baddeleyite-type HfO2 | r²SCAN (remark: doubtful: it includes the strain energy of another functional's geometry) | formation energy -3.80 eV per atom [experiment: formation enthalpy -1113 kJ/mol (monoclinic, 298 K)]